Formula	Theory	Remark	Exchange rate per path with a surface atom at 25 °C [s⁻¹]	Exchange rate per path with a surface atom at 100 °C [s⁻¹]	Exchange rate per path with a surface atom at 250 °C [s⁻¹]	Exchange rate per path with a surface atom at 400 °C [s⁻¹]
a single Co adatom on two layers of pseudomorphic Co on Cu(100)	transition-state theory on r2SCAN+rVV10 with PBEsol's prefactor	not checked against measurements; the added element's arrangement is assumed; the prefactor is assumed, and may be tenfold off	5e-10	1.2e-05	1.3	760